Simulation summary

formula	symmetry	functional	E_f [eV atom⁻¹]
calcium nickel niobium oxide Ca2NiNbO6	P21/m	r²SCAN	-2.66